First-principles data

formula & space group & system & functional & result \\
\hline
Ba$_{2}$LaO$_{6}$Ta & C2/m & substitutional Mn impurity at the Ta site (Mn$_{\mathrm{Ta}}$), 1 of 4 replaced & HSE06 & calculated largest energy gap near the Fermi level 2.967 eV; calculated E$_{LUMO}$ − E$_{HOMO}$ 0.495 eV; total magnetization of the cell 2 μB; maximum local spin moment 2.724 μB \\
GaLa$_{2}$Ru$_{2}$ & C2/c & - & TM & calculated bandgap energy 0.00 eV \\
CoRuSc$_{4}$(100) & I422 & t$_{film}$ = 9.4 Å & HSE06 & work function 2.48 eV \\
Br$_{2}$O$_{2}$Pb$_{4}$S(010) & C2/m & t$_{film}$ = 6.1 Å & r2SCAN & electron affinity χ 3.39 eV \\